DFT results

Compound, Symmetry, Functional, Debye characteristic temperature from elastic data [K]
CdZnSi2P4, I-4, DFT-PBEsol, 433.3
tetragonal AlBeSe4Tl, I-4, BEEF-vdW, 229.4
trigonal Cd2CsP2Rb, P-3m1, DFT-PBEsol, 223.1
In3P2As, Cm, PET-MAD-S 1.6+D3(BJ) (machine-learned potential), 260.3
orthorhombic MoNiSi3Zr, Amm2, hybrid DFT (HSE06), 487.2
orthorhombic Ca2CdSe3, Immm, DFT (LDA), 204.4
trigonal BiGaO6S, P312, DFT-PBEsol, 485.6
orthorhombic Al2S2Se2Sr, Cccm, PET-OMat-S (machine-learned potential), 271.9
rhombohedral NZnZr2, R-3m, hybrid DFT (HSE06), 455.9
Rb2CuBi, Cmcm, DFT-PBEsol, 111.0
monoclinic GeNbPt, P21/m, DFT (r2SCAN), 318.2
trigonal AsO6SbSn, P312, HISS, 426.7
orthorhombic AgAl3Ni2, Cmmm, hybrid DFT (HSE06), 428.0
orthorhombic Al2Ga2N3P, Pmm2, DFT-PBEsol, 616.5
hexagonal VS (vanadium monosulfide), P-6m2, DFT-PBEsol, 697.5
La3P2Te, Immm, hybrid DFT (HSE06), 292.7
RbGaGeBrCl5, P1, DFT-PBEsol, 144.9
orthorhombic MoN2Zr, Amm2, DFT-PBEsol, 705.2
monoclinic Lu2O5Ti, C2/c, DFT-PBEsol, 405.2
monoclinic Ca2HfLi2Se5, C2/m, MACE-MPA-0+D3(BJ) (machine-learned potential), 283.2
trigonal Ca2P2Sr, P-3m1, DFT (r2SCAN), 332.6
orthorhombic AuIrPtZr, Pmmm, DFT-PBEsol, 331.6
NaGaSe2, P-3m1, DFT-PBEsol, 263.1
tetragonal AlCu2Rh, P4/mmm, DFT-PBEsol, 447.7
tetragonal MgScSi2, P4/mmm, DFT-PBEsol, 465.9
Hf3TiSn2, Fmm2, DFT (r2SCAN), 291.2
tetragonal CaCuY2, P4/mmm, DFT-PBEsol, 240.1
Mo2Al, P-3m1, DFT-PBEsol, 450.3
KGeAs, P63mc, DFT-PBEsol, 264.3
tetragonal In2MgN4Sn, I-42m, hybrid DFT (HSE06), 437.0
CsRbBr2F2, I4mm, optPBE-vdW, 146.5
trigonal BeMg3SeTe3, P3m1, DFT-PBEsol, 213.1